Relaxed structures from a DFT study of Zn on Si's site in SiC (P63mc)

They can include metastable forms and reference structures, such as a clean host or a free molecule. Learned potentials proposed many of the starting structures, and made any amorphous part.

A periodic cell (C80Si79Zn, charge -2), relaxed in HSE06:
160
Lattice="-6.1558 10.6622 0 7.6948 -2.6655 -10.0772 -12.3116 -5.3311 0" pbc="T T T"
Si -6.155 -5.331 -10.076
Si -4.597 2.677 -10.071
Si -1.559 2.678 -10.07
Si -3.078 5.307 -10.07
C -6.156 -5.33 -8.19
C -3.077 -5.331 -8.191
C -7.694 -2.667 -8.188
C -4.616 -2.663 -8.19
C -1.539 -2.665 -8.19
C 1.539 -2.664 -8.188
C 4.615 -2.666 -8.193
C -9.235 0 -8.189
C -6.161 0 -8.195
C -3.076 0.004 -8.197
C 0.001 0 -8.187
C 3.074 0.001 -8.195
C -10.775 2.666 -8.189
C -7.698 2.661 -8.195
C -4.633 2.656 -8.167
C -1.522 2.658 -8.164
C 1.541 2.664 -8.187
C -6.151 5.331 -8.197
C -3.077 5.348 -8.166
C -0.001 5.331 -8.189
Si 0 -3.557 -7.559
Si -7.693 -0.889 -7.557
Si -4.616 -0.879 -7.564
Si -1.542 -0.887 -7.559
Si 1.536 -0.89 -7.559
Si 4.612 -0.892 -7.563
Si -9.234 1.779 -7.557
Si -3.078 1.782 -7.557
Si 3.079 1.776 -7.556
Si -7.687 4.439 -7.564
Si -4.613 4.44 -7.557
Si -1.542 4.442 -7.556
Si 1.537 4.442 -7.558
Si -0.003 7.108 -7.558
Si -4.616 -6.217 -7.548
Si -6.153 -3.554 -7.547
Si -3.078 -3.554 -7.549
Si -6.159 1.775 -7.55
Si 0.002 1.776 -7.548
Si -3.079 7.11 -7.549
C -7.708 -6.226 -5.687
C -9.233 -3.555 -5.662
C -6.154 -3.554 -5.662
C -3.079 -3.554 -5.664
C -10.772 -0.889 -5.662
C -7.695 -0.89 -5.663
C -4.617 -0.874 -5.687
C -1.541 -0.888 -5.663
C 1.533 -0.889 -5.664
C -12.313 1.779 -5.662
C -9.235 1.777 -5.663
C -6.161 1.774 -5.658
C -3.075 1.78 -5.66
C 0.006 1.775 -5.652
C -10.773 4.445 -5.662
C -7.682 4.436 -5.687
C -4.614 4.442 -5.66
C -1.535 4.445 -5.657
C -6.157 7.107 -5.664
C -3.081 7.111 -5.655
Si -6.168 -5.337 -5.015
Si -10.768 -2.667 -5.034
Si -7.686 -2.671 -5.032
Si -4.616 -2.651 -5.016
Si -1.548 -2.67 -5.033
Si -12.31 0.004 -5.036
Si -9.231 0.002 -5.036
Si -6.152 -0.001 -5.034
Si -3.083 0.002 -5.036
Si -0.004 -0.003 -5.034
Si 3.077 -0.005 -5.037
Si -13.854 2.67 -5.034
Si -10.773 2.676 -5.032
Si -7.694 2.669 -5.034
Si -4.619 2.664 -5.04
Si -1.537 2.667 -5.037
Si -9.221 5.325 -5.016
Si -6.157 5.327 -5.037
Si -3.078 5.331 -5.037
Si -4.621 7.995 -5.036
C -4.615 -2.525 -3.2
C -12.437 5.259 -3.199
C -9.111 5.264 -3.199
C -9.264 -5.33 -3.149
C -10.772 -2.664 -3.147
C -7.693 -2.668 -3.148
C -12.306 0.003 -3.148
C -9.234 -0.001 -3.148
C -6.168 0.013 -3.147
C -3.065 0.023 -3.148
C -0.01 0 -3.146
C -13.863 2.641 -3.147
C -7.689 2.649 -3.147
C -10.773 2.669 -3.148
C -4.615 2.665 -3.149
C -1.531 2.674 -3.147
C -6.129 5.333 -3.148
C -3.072 5.324 -3.147
C -7.697 7.996 -3.149
C -4.622 7.995 -3.148
Si -7.687 -4.464 -2.533
Si -10.782 -4.446 -2.521
Si -12.306 -1.771 -2.519
Si -9.223 -1.781 -2.52
Si -6.13 -1.778 -2.533
Si -3.101 -1.775 -2.534
Si -13.852 0.883 -2.52
Si -10.769 0.901 -2.521
Si -7.69 0.891 -2.522
Si -4.619 0.885 -2.525
Si -1.541 0.896 -2.52
Si -15.392 3.554 -2.525
Si -12.326 3.573 -2.533
Si -9.221 3.578 -2.533
Si -6.159 3.555 -2.526
Si -3.078 3.552 -2.521
Zn -10.774 6.219 -2.514
Si -7.704 6.199 -2.533
Si -4.61 6.216 -2.521
Si -6.168 8.88 -2.52
C -10.775 -4.443 -0.624
C -12.311 -1.776 -0.624
C -9.232 -1.777 -0.624
C -6.151 -1.777 -0.627
C -13.851 0.887 -0.624
C -10.771 0.89 -0.625
C -7.694 0.889 -0.622
C -4.618 0.889 -0.626
C -1.54 0.891 -0.623
C -15.392 3.553 -0.628
C -12.314 3.556 -0.627
C -9.231 3.558 -0.627
C -6.156 3.555 -0.626
C -3.078 3.553 -0.624
C -13.851 6.216 -0.627
C -7.695 6.217 -0.625
C -4.615 6.219 -0.623
C -9.236 8.885 -0.627
C -6.157 8.885 -0.623
C -10.773 6.219 -0.47
Si -10.77 -2.665 0
Si -7.684 -2.671 -0.013
Si -12.309 0.003 0
Si -9.233 0.001 -0.002
Si -6.155 -0.009 -0.005
Si -3.081 -0.01 -0.006
Si -0.001 -0.001 -0.001
Si -13.846 2.672 -0.007
Si -10.771 2.678 -0.013
Si -7.702 2.671 -0.005
Si -4.621 2.664 -0.005
Si -15.383 5.332 -0.007
Si -6.164 5.333 -0.004
Si -3.077 5.331 0
Si -7.704 7.992 -0.01
Si -4.617 7.997 -0.003

A periodic cell (C80Si79Zn, charge -1, net moment 1 μB), relaxed in HSE06:
160
Lattice="-6.1558 10.6622 0 7.6948 -2.6655 -10.0772 -12.3116 -5.3311 0" pbc="T T T"
Si 1.538 -2.667 -10.076
Si -4.606 2.682 -10.067
Si -1.55 2.683 -10.065
Si -3.078 5.319 -10.056
C -6.157 -5.332 -8.192
C -3.076 -5.333 -8.192
C -7.695 -2.666 -8.19
C -4.616 -2.665 -8.191
C -1.538 -2.664 -8.191
C 1.539 -2.663 -8.186
C 4.616 -2.666 -8.191
C -9.234 0 -8.188
C -6.159 0 -8.193
C -3.076 0.004 -8.195
C 0 0.002 -8.189
C 3.074 0.001 -8.194
C -10.774 2.666 -8.188
C -7.697 2.66 -8.194
C -4.63 2.659 -8.168
C -1.526 2.661 -8.166
C 1.541 2.665 -8.186
C -6.152 5.332 -8.194
C -3.077 5.35 -8.162
C 0 5.331 -8.186
Si -4.616 -6.219 -7.553
Si -6.157 -3.556 -7.559
Si -3.075 -3.557 -7.56
Si 0 -3.556 -7.559
Si -7.694 -0.889 -7.559
Si -4.616 -0.883 -7.57
Si -1.54 -0.886 -7.561
Si 1.536 -0.888 -7.558
Si 4.611 -0.891 -7.565
Si -9.234 1.778 -7.557
Si -6.159 1.775 -7.551
Si -3.078 1.781 -7.556
Si 3.078 1.776 -7.558
Si -7.687 4.437 -7.566
Si -4.613 4.442 -7.554
Si -1.54 4.443 -7.552
Si 1.538 4.442 -7.557
Si -0.001 7.109 -7.556
Si 0.003 1.777 -7.549
Si -3.079 7.113 -7.546
C -7.71 -6.226 -5.688
C -9.233 -3.555 -5.663
C -6.16 -3.558 -5.67
C -3.073 -3.559 -5.671
C -10.772 -0.889 -5.661
C -7.696 -0.89 -5.663
C -4.617 -0.88 -5.679
C -1.54 -0.889 -5.664
C 1.533 -0.89 -5.664
C -12.313 1.779 -5.662
C -9.235 1.778 -5.662
C -6.158 1.771 -5.658
C -3.075 1.776 -5.659
C 0.005 1.774 -5.654
C -10.773 4.445 -5.664
C -7.68 4.433 -5.688
C -4.613 4.44 -5.659
C -1.535 4.444 -5.656
C -6.156 7.106 -5.663
C -3.081 7.111 -5.654
Si -4.616 -2.673 -5.069
Si -6.172 -5.341 -5.031
Si -10.77 -2.666 -5.036
Si -7.692 -2.669 -5.037
Si -1.541 -2.669 -5.038
Si -12.31 0.004 -5.037
Si -9.233 0.002 -5.038
Si -6.157 -0.003 -5.038
Si -3.077 -0.001 -5.04
Si -0.002 -0.002 -5.036
Si 3.075 -0.004 -5.039
Si -10.773 2.675 -5.035
Si -7.693 2.667 -5.038
Si -4.617 2.663 -5.039
Si -1.536 2.666 -5.038
Si -9.217 5.321 -5.032
Si -6.154 5.326 -5.038
Si -3.076 5.331 -5.036
Si -4.62 7.996 -5.036
Si -1.543 8.001 -5.037
C -9.266 -5.33 -3.15
C -4.616 -2.477 -3.222
C -7.685 2.653 -3.15
C -12.439 5.282 -3.208
C -9.107 5.283 -3.209
C -10.775 -2.664 -3.148
C -7.703 -2.668 -3.149
C -12.307 0.004 -3.148
C -9.236 0.002 -3.149
C -6.161 0.004 -3.149
C -3.072 0.011 -3.149
C -0.01 -0.001 -3.147
C -13.861 2.65 -3.149
C -10.773 2.676 -3.149
C -4.614 2.661 -3.149
C -1.535 2.669 -3.148
C -6.125 5.331 -3.149
C -3.069 5.325 -3.147
C -7.688 7.993 -3.149
C -4.619 7.995 -3.148
Si -7.704 -4.461 -2.53
Si -10.785 -4.444 -2.52
Si -12.309 -1.772 -2.519
Si -9.236 -1.777 -2.519
Si -6.177 -1.777 -2.505
Si -3.056 -1.774 -2.506
Si -13.849 0.886 -2.52
Si -10.771 0.903 -2.52
Si -7.697 0.891 -2.518
Si -4.618 0.885 -2.518
Si -1.537 0.894 -2.517
Si -15.393 3.555 -2.524
Si -12.326 3.574 -2.531
Si -9.221 3.575 -2.531
Si -6.153 3.555 -2.523
Si -3.077 3.552 -2.519
Zn -10.774 6.132 -2.483
Si -7.686 6.201 -2.529
Si -4.606 6.216 -2.52
Si -6.156 8.882 -2.518
C -10.776 -4.442 -0.624
C -12.311 -1.775 -0.625
C -9.234 -1.775 -0.624
C -6.155 -1.776 -0.618
C -13.849 0.89 -0.624
C -10.772 0.894 -0.625
C -7.695 0.892 -0.623
C -4.617 0.888 -0.623
C -1.54 0.89 -0.623
C -15.391 3.554 -0.628
C -12.313 3.564 -0.627
C -9.232 3.565 -0.627
C -6.156 3.555 -0.626
C -3.078 3.554 -0.624
C -13.854 6.219 -0.627
C -7.691 6.219 -0.625
C -4.614 6.22 -0.623
C -9.233 8.885 -0.619
C -6.156 8.885 -0.622
C -10.773 6.235 -0.478
Si -10.772 -2.666 -0.002
Si -7.693 -2.67 -0.005
Si -12.309 0.004 -0.003
Si -9.234 0.003 -0.003
Si -3.079 -0.004 0
Si 0 0 0.001
Si -13.846 2.673 -0.007
Si -10.772 2.68 -0.012
Si -7.701 2.674 -0.004
Si -4.62 2.667 -0.004
Si -1.538 2.667 0
Si -15.386 5.331 -0.005
Si -6.159 5.333 -0.002
Si -3.077 5.333 -0.001
Si -7.696 7.991 -0.001
Si -4.616 7.997 -0.002

A periodic cell (C80Si79Zn, net moment 2 μB), relaxed in HSE06:
160
Lattice="-6.1558 10.6622 0 7.6948 -2.6655 -10.0772 -12.3116 -5.3311 0" pbc="T T T"
Si 1.539 -2.669 -10.076
Si 4.615 -2.67 -10.076
Si 0.001 0 -10.075
Si -4.633 2.667 -10.074
Si -1.523 2.668 -10.072
Si 1.546 2.669 -10.075
Si -3.079 5.322 -10.071
Si 0.005 5.331 -10.076
C -6.159 -5.335 -8.189
C -3.082 -5.327 -8.189
C -7.684 -2.666 -8.189
C -4.622 -2.678 -8.19
C -1.535 -2.673 -8.19
C 1.542 -2.669 -8.187
C 4.613 -2.67 -8.188
C -3.08 -0.178 -8.249
C -9.235 0.002 -8.189
C -6.167 0.002 -8.188
C 0.012 0.001 -8.186
C 3.083 -0.002 -8.188
C -10.783 2.672 -8.189
C -7.733 2.667 -8.189
C -4.757 2.711 -8.22
C -1.399 2.712 -8.219
C 1.577 2.665 -8.188
C -6.168 5.342 -8.189
C -3.078 5.319 -8.183
C 0.013 5.346 -8.188
Si -4.619 -6.218 -7.558
Si -6.159 -3.561 -7.556
Si -3.078 -3.552 -7.557
Si 0.004 -3.555 -7.556
Si -7.699 -0.889 -7.559
Si 1.547 -0.891 -7.558
Si 4.616 -0.894 -7.558
Si -9.252 1.779 -7.559
Si -6.191 1.786 -7.562
Si 0.034 1.787 -7.563
Si 3.095 1.776 -7.558
Zn -3.075 1.852 -7.613
Si -7.702 4.442 -7.559
Si -4.632 4.438 -7.56
Si -1.521 4.439 -7.562
Si 1.544 4.441 -7.56
Si -3.078 7.098 -7.558
Si -0.001 7.113 -7.558
Si -4.646 -0.897 -7.55
Si -1.512 -0.893 -7.55
C -7.695 -6.222 -5.663
C -9.228 -3.556 -5.663
C -6.156 -3.556 -5.662
C -3.078 -3.552 -5.662
C -10.771 -0.889 -5.663
C -7.696 -0.889 -5.664
C -4.623 -0.892 -5.66
C -1.534 -0.89 -5.662
C 1.541 -0.89 -5.663
C -12.313 1.779 -5.663
C -9.24 1.778 -5.663
C -6.17 1.777 -5.663
C 0.013 1.777 -5.663
C -10.774 4.444 -5.663
C -7.698 4.444 -5.663
C -4.622 4.445 -5.663
C -1.534 4.445 -5.664
C -6.155 7.109 -5.662
C -3.078 7.105 -5.663
C -3.079 1.778 -5.473
Si -6.157 -5.333 -5.038
Si -10.764 -2.665 -5.039
Si -7.693 -2.665 -5.039
Si -4.619 -2.671 -5.035
Si -1.537 -2.668 -5.038
Si -12.309 0.002 -5.042
Si -9.234 0.001 -5.042
Si -6.162 0.002 -5.037
Si -3.079 -0.03 -5.03
Si 0.006 0.003 -5.038
Si 3.079 -0.001 -5.04
Si -10.776 2.668 -5.039
Si -7.704 2.667 -5.038
Si -4.649 2.677 -5.033
Si -1.508 2.678 -5.034
Si -9.235 5.332 -5.038
Si -6.159 5.332 -5.04
Si -3.078 5.328 -5.041
Si -4.615 7.995 -5.039
Si -1.541 7.995 -5.04
C -9.236 -5.332 -3.153
C -7.694 -2.663 -3.152
C -12.311 0.001 -3.153
C -9.232 0.001 -3.153
C 0 0.001 -3.151
C -13.853 2.665 -3.151
C -6.155 5.331 -3.152
C -3.077 5.33 -3.152
C -7.694 7.998 -3.152
C -4.617 7.996 -3.151
C -10.769 -2.664 -3.15
C -4.618 -2.669 -3.146
C -6.157 -0.001 -3.148
C -3.079 -0.008 -3.137
C -10.774 2.668 -3.149
C -7.698 2.667 -3.149
C -4.624 2.668 -3.136
C -1.532 2.668 -3.138
C -12.314 5.332 -3.149
C -9.234 5.333 -3.149
Si -10.773 -4.441 -2.52
Si -7.7 -4.441 -2.524
Si -12.304 -1.773 -2.515
Si -9.232 -1.776 -2.52
Si -6.156 -1.779 -2.516
Si -3.078 -1.787 -2.511
Si -13.85 0.889 -2.521
Si -10.772 0.887 -2.529
Si -7.695 0.89 -2.518
Si -4.62 0.887 -2.516
Si -1.537 0.887 -2.517
Si -15.39 3.555 -2.519
Si -12.316 3.555 -2.521
Si -9.234 3.557 -2.519
Si -6.163 3.559 -2.513
Si -3.078 3.555 -2.518
Si -10.774 6.216 -2.511
Si -7.691 6.222 -2.522
Si -4.616 6.22 -2.52
Si -6.155 8.886 -2.519
C -10.778 -4.44 -0.626
C -12.312 -1.777 -0.622
C -9.235 -1.775 -0.626
C -6.155 -1.78 -0.622
C -13.85 0.889 -0.626
C -10.773 0.878 -0.637
C -7.694 0.888 -0.623
C -4.618 0.887 -0.622
C -1.542 0.887 -0.624
C -15.39 3.556 -0.625
C -12.317 3.555 -0.627
C -9.23 3.555 -0.625
C -6.156 3.555 -0.62
C -3.078 3.554 -0.624
C -13.864 6.225 -0.637
C -10.773 6.212 -0.615
C -7.681 6.225 -0.637
C -4.611 6.221 -0.627
C -9.234 8.88 -0.619
C -6.154 8.888 -0.626
Si -10.773 -2.664 0
Si -7.698 -2.666 0
Si -15.387 0 -0.001
Si -12.314 0 -0.002
Si -9.232 0 -0.003
Si -0.002 0.001 0
Si -13.853 2.666 0
Si -10.774 2.666 -0.032
Si -4.617 2.665 0
Si -1.54 2.664 -0.001
Si -15.397 5.334 0.001
Si -4.616 7.998 -0.001

A periodic cell (C80Si79Zn, charge +1, net moment 3 μB), relaxed in HSE06:
160
Lattice="-6.1558 10.6622 0 7.6948 -2.6655 -10.0772 -12.3116 -5.3311 0" pbc="T T T"
C -6.157 -5.334 -8.189
C -3.079 -5.331 -8.189
C -7.693 -2.666 -8.189
C -4.622 -2.681 -8.191
C -1.536 -2.678 -8.192
C 1.54 -2.665 -8.188
C 4.616 -2.664 -8.189
C -3.079 -0.168 -8.249
C -9.234 0.001 -8.189
C -6.161 -0.003 -8.188
C 0.005 -0.002 -8.187
C 3.08 0 -8.188
C -10.774 2.669 -8.19
C -7.712 2.669 -8.192
C -4.764 2.749 -8.25
C 1.556 2.67 -8.191
C -1.392 2.751 -8.249
C -6.166 5.34 -8.192
C -3.078 5.336 -8.187
C 0.012 5.345 -8.191
Si -4.618 -6.218 -7.557
Si -6.162 -3.563 -7.555
Si -3.079 -3.558 -7.556
Si 0.006 -3.55 -7.553
Si -7.701 -0.892 -7.556
Si 1.546 -0.891 -7.555
Si 4.617 -0.889 -7.557
Si -9.245 1.775 -7.556
Zn -3.078 1.778 -7.563
Si 3.088 1.773 -7.555
Si -7.699 4.444 -7.556
Si 1.542 4.445 -7.555
Si -3.077 7.116 -7.555
Si 0 7.12 -7.555
Si -4.644 -0.908 -7.547
Si -1.513 -0.905 -7.546
Si -6.187 1.764 -7.547
Si 0.031 1.765 -7.546
Si -4.619 4.473 -7.546
Si -1.535 4.476 -7.547
C -7.696 -6.22 -5.663
C -9.231 -3.555 -5.662
C -6.157 -3.556 -5.663
C -3.078 -3.554 -5.663
C -10.772 -0.888 -5.662
C -7.695 -0.889 -5.663
C -4.621 -0.893 -5.66
C -1.535 -0.892 -5.66
C 1.539 -0.889 -5.662
C -12.312 1.78 -5.663
C -9.237 1.777 -5.663
C -6.163 1.776 -5.66
C 0.007 1.777 -5.66
C -10.773 4.443 -5.664
C -7.695 4.443 -5.663
C -4.618 4.448 -5.66
C -1.537 4.449 -5.66
C -6.155 7.109 -5.662
C -3.078 7.109 -5.662
C -3.078 1.777 -5.491
Si -6.157 -5.333 -5.042
Si -10.764 -2.663 -5.036
Si -7.694 -2.665 -5.04
Si -4.619 -2.673 -5.038
Si -1.538 -2.671 -5.037
Si -12.306 0.006 -5.038
Si -9.233 0.001 -5.04
Si -6.16 -0.002 -5.033
Si -3.079 -0.033 -5.026
Si 0.004 -0.002 -5.033
Si 3.079 -0.001 -5.04
Si -10.774 2.668 -5.041
Si -7.703 2.668 -5.038
Si -4.646 2.682 -5.026
Si -1.509 2.683 -5.026
Si -9.235 5.331 -5.041
Si -6.161 5.335 -5.037
Si -3.078 5.336 -5.033
Si -4.616 7.998 -5.036
Si -1.54 7.998 -5.039
C -9.236 -5.332 -3.152
C -7.694 -2.664 -3.152
C -4.618 -2.666 -3.15
C -12.312 0.001 -3.151
C -9.232 0 -3.152
C -13.853 2.665 -3.151
C -10.774 2.666 -3.152
C -7.696 2.666 -3.15
C -12.313 5.331 -3.152
C -9.233 5.332 -3.152
C -6.155 5.331 -3.151
C -7.694 7.998 -3.151
C -10.77 -2.665 -3.15
C -6.156 0 -3.148
C -3.078 -0.005 -3.136
C 0 0 -3.148
C -4.622 2.668 -3.136
C -1.534 2.668 -3.137
C -3.078 5.332 -3.148
C -4.617 7.997 -3.149
Si -10.772 -4.442 -2.519
Si -7.699 -4.441 -2.532
Si -12.303 -1.773 -2.515
Si -9.232 -1.777 -2.521
Si -6.156 -1.778 -2.519
Si -3.078 -1.786 -2.514
Si -13.85 0.89 -2.519
Si -10.772 0.886 -2.531
Si -7.696 0.889 -2.519
Si -4.62 0.887 -2.515
Si -1.536 0.887 -2.516
Si -15.39 3.554 -2.52
Si -12.315 3.553 -2.528
Si -9.234 3.554 -2.527
Si -6.164 3.559 -2.514
Si -3.078 3.558 -2.515
Si -10.774 6.22 -2.528
Si -7.692 6.222 -2.529
Si -4.617 6.221 -2.518
Si -6.154 8.885 -2.519
C -10.775 -4.441 -0.625
C -12.311 -1.778 -0.622
C -9.234 -1.777 -0.626
C -6.156 -1.777 -0.624
C -13.85 0.889 -0.624
C -10.773 0.876 -0.636
C -7.695 0.889 -0.624
C -4.618 0.889 -0.622
C -1.54 0.888 -0.623
C -15.39 3.554 -0.624
C -12.315 3.553 -0.631
C -9.232 3.553 -0.63
C -6.158 3.555 -0.621
C -3.078 3.554 -0.623
C -13.863 6.226 -0.637
C -10.773 6.221 -0.63
C -7.683 6.227 -0.635
C -4.615 6.22 -0.625
C -9.234 8.883 -0.621
C -6.155 8.887 -0.625
Si -10.772 -2.666 -0.001
Si -7.696 -2.663 -0.005
Si -12.314 -0.002 -0.003
Si -9.231 -0.002 -0.005
Si -6.156 0 0
Si -3.078 0.001 0
Si -0.001 0.001 -0.001
Si -13.854 2.664 -0.003
Si -10.774 2.662 -0.038
Si -7.694 2.664 -0.001
Si -4.616 2.666 0
Si -1.54 2.665 -0.001
Si -15.395 5.33 -0.004
Si -12.316 5.333 -0.038
Si -9.23 5.334 -0.037
Si -6.151 5.332 -0.002
Si -3.077 5.331 -0.001
Si -10.774 7.999 -0.002
Si -7.692 8.001 -0.002
Si -4.617 7.997 -0.001

A periodic cell (C80Si79Zn, net moment 2 μB), relaxed in HSE06:
160
Lattice="-6.1558 10.6622 0 7.6948 -2.6655 -10.0772 -12.3116 -5.3311 0" pbc="T T T"
Si 3.076 0.001 -10.076
C -3.08 -0.148 -8.272
C -4.746 2.738 -8.272
C -1.403 2.744 -8.27
C -6.157 -5.333 -8.188
C -3.077 -5.331 -8.189
C -7.693 -2.665 -8.189
C -4.62 -2.675 -8.191
C -1.537 -2.674 -8.193
C 1.539 -2.665 -8.188
C 4.616 -2.666 -8.187
C -9.234 0 -8.19
C -6.159 -0.002 -8.192
C 0.002 -0.001 -8.188
C 3.078 0 -8.187
C -10.773 2.668 -8.189
C -7.706 2.667 -8.194
C 1.551 2.669 -8.19
C -6.162 5.337 -8.193
C -3.079 5.334 -8.188
C 0.009 5.34 -8.19
Si -4.616 -6.218 -7.559
Si -6.159 -3.558 -7.557
Si -3.078 -3.554 -7.558
Si 0.003 -3.552 -7.555
Si -7.697 -0.889 -7.559
Si -4.63 -0.894 -7.552
Si -1.528 -0.891 -7.55
Si 1.541 -0.89 -7.556
Si 4.616 -0.89 -7.558
Si -9.239 1.775 -7.558
Si -6.168 1.769 -7.553
Si 3.084 1.775 -7.556
Si -7.695 4.442 -7.558
Si 1.54 4.443 -7.556
Si -4.614 4.453 -7.551
Si -3.079 7.11 -7.556
Si 0 7.115 -7.556
Zn -3.085 1.774 -7.481
Si 0.014 1.768 -7.548
Si -1.54 4.459 -7.548
C -7.696 -6.22 -5.665
C -9.233 -3.553 -5.663
C -6.155 -3.553 -5.665
C -3.077 -3.553 -5.665
C -10.772 -0.888 -5.663
C -7.692 -0.887 -5.666
C -4.614 -0.885 -5.661
C -1.542 -0.885 -5.661
C 1.537 -0.889 -5.663
C -12.312 1.777 -5.664
C -9.232 1.777 -5.665
C -6.151 1.778 -5.662
C -0.002 1.779 -5.658
C -10.772 4.443 -5.666
C -7.693 4.442 -5.665
C -4.615 4.438 -5.661
C -1.539 4.44 -5.66
C -6.156 7.108 -5.663
C -3.079 7.107 -5.663
C -3.075 1.779 -5.517
Si -6.156 -5.331 -5.045
Si -7.694 -2.663 -5.043
Si -4.615 -2.662 -5.041
Si -1.54 -2.662 -5.041
Si -9.231 0 -5.043
Si -6.152 0.002 -5.039
Si -3.077 0.012 -5.013
Si -0.003 0.002 -5.037
Si 3.076 -0.001 -5.043
Si -10.772 2.666 -5.044
Si -7.691 2.665 -5.042
Si -4.606 2.66 -5.013
Si -1.547 2.661 -5.011
Si 1.538 2.666 -5.038
Si -9.233 5.332 -5.044
Si -6.153 5.328 -5.041
Si -3.078 5.327 -5.037
Si -0.002 5.329 -5.041
Si -4.618 7.996 -5.039
Si -1.541 7.996 -5.042
C -9.238 -5.332 -3.157
C -7.693 -2.662 -3.157
C -4.616 -2.665 -3.153
C -12.312 -0.001 -3.154
C -9.23 -0.001 -3.157
C -13.853 2.664 -3.155
C -10.773 2.665 -3.158
C -7.694 2.666 -3.153
C -12.314 5.331 -3.158
C -9.232 5.332 -3.157
C -6.154 5.33 -3.154
C -7.695 7.999 -3.154
C -4.618 7.996 -3.151
C -10.771 -2.664 -3.149
C -6.154 0.001 -3.149
C -3.078 -0.014 -3.124
C -0.001 0.001 -3.148
C -4.629 2.673 -3.124
C -1.525 2.673 -3.123
C -3.078 5.33 -3.148
Si -10.774 -4.441 -2.521
Si -7.701 -4.439 -2.536
Si -12.307 -1.775 -2.509
Si -9.232 -1.776 -2.523
Si -6.154 -1.776 -2.522
Si -3.078 -1.782 -2.51
Si -13.85 0.887 -2.522
Si -10.772 0.883 -2.535
Si -7.693 0.889 -2.522
Si -4.616 0.889 -2.512
Si -1.541 0.889 -2.512
Si -15.391 3.554 -2.523
Si -12.315 3.552 -2.532
Si -9.232 3.553 -2.531
Si -6.16 3.557 -2.51
Si -3.078 3.553 -2.512
Si -10.774 6.221 -2.531
Si -7.689 6.223 -2.534
Si -4.616 6.219 -2.521
Si -6.156 8.886 -2.521
C -13.864 6.227 -0.65
C -10.775 -4.441 -0.626
C -12.308 -1.776 -0.617
C -9.232 -1.776 -0.628
C -6.155 -1.778 -0.625
C -13.85 0.888 -0.626
C -10.772 0.875 -0.649
C -7.695 0.89 -0.625
C -4.618 0.888 -0.617
C -1.539 0.887 -0.618
C -15.39 3.554 -0.627
C -12.315 3.552 -0.64
C -9.233 3.553 -0.638
C -6.161 3.557 -0.617
C -3.078 3.555 -0.617
C -10.774 6.221 -0.638
C -7.683 6.227 -0.646
C -4.615 6.219 -0.625
C -9.234 8.879 -0.617
C -6.156 8.887 -0.625
Si -10.77 -2.665 0
Si -7.694 -2.666 -0.007
Si -12.31 0 -0.004
Si -9.234 0.001 -0.007
Si -6.156 0 0
Si -3.079 -0.002 0.001
Si -0.001 0.001 -0.001
Si -13.85 2.666 -0.006
Si -10.774 2.658 -0.037
Si -7.698 2.667 -0.001
Si -1.538 2.666 0.001
Si -15.391 5.332 -0.007
Si -12.32 5.334 -0.038
Si -9.229 5.334 -0.037
Si -6.156 5.333 -0.002
Si -3.077 5.331 -0.001
Si -10.773 7.994 -0.001
Si -7.694 7.996 -0.003
Si -4.617 7.997 -0.003
